| Formula | Space group | Case | Functional | Remark | Result |
|---|---|---|---|---|---|
| the reaction Ta(CH3)3Cl2* + AlI3* → Ta(CH3)3Cl* + AlClI3* on Al-terminated Al3Ta(110) | - | - | r²SCAN+rVV10//rev-vdW-DF2 | the same calculation in rev-vdW-DF2 missed its lab check; an adsorbed state has a lower form, perhaps behind a barrier; no saddle was found on the path; further bonds break past the saddle | energy barrier of the proposed pathway from the isolated adsorbed reactants 0.72 eV |
| clean cobalt (0001) surface | - | full inhibitor layer of butanethiol (bound by BuSH → C4H9S* + ½ H2), in-plane cell area 1.47 nm², areal density of 6.1 molecules/nm² | rev-vdW-DF2//r²SCAN+rVV10 | r2SCAN+rVV10 missed its lab check on layers' densities and losses | average ΔE of reaction per molecule -1.81 eV; reaction energy for returning the most weakly bound molecule to the layer -1.95 eV |
| W | - | Ru substitutional complexed with a lattice vacancy, at the global minimum of its migration energy profile | RPBE | the same calculation in PBEsol missed its lab check | relaxation volume -7.5 Å^3 |
| RhAl | Pm-3m | Rh self-interstitial | RPBE | the same calculation in r2SCAN missed its lab check on diffusion in compounds | diffusion barrier 0.37 eV; diffusion activation energy Q, E_f + E_m, stoichiometric composition at 300 °C 7.00 eV |
| Mg at the Σ7 (321)[-111] STGB of bcc Mo | - | 1 solute atom per 0.93 nm² | RPBE | only its sign in r2SCAN was checked against measurements | free-surface minus interface segregation energy per solute atom (Rice-Wang, negative = embrittling), with the most stable site on either fracture surface -1.13 eV |
| an extra Cu atom in amorphous GeS2 | - | Fermi level at mid-gap | r²SCAN+rVV10 on r²SCAN geometries | not checked against measurements; a learned potential made the glass; no lower charge was tried; the guest binds to a flaw of the glass in some cells | q of the most stable charge state -1 e |
| gaseous Cu(acac)(CNMe) | - | name: (acetylacetonato)(methyl isocyanide)copper | binary-encounter-Bethe (BEB) theory on Hartree-Fock orbitals with an ωB97M-V threshold | not checked against measurements; its ionization threshold is unsure; Hartree-Fock's electronic state may differ from DFT's | Maxwellian EII rate coefficient at kT_e = 2 eV 7.8e-16 m³/s; Maxwellian EII rate coefficient at kT_e = 3 eV 4.7e-15 m³/s; Maxwellian EII rate coefficient at kT_e = 5 eV 2.6e-14 m³/s; Maxwellian EII rate coefficient at kT_e = 10 eV 1.4e-13 m³/s |
| reaction Ru(acac)2(CO)2(g) + 2 SiH4(g) → Ru(s) + 2 SiH3OC(CH3)(CHC(CH3)(O))(g) + 1/2 C2H4(g) + CO2(g) | - | acac: acetylacetonate | CCSD(T) with measured sublimation enthalpies | - | change in enthalpy on reaction, ΔH, at 298 K -0.92 eV |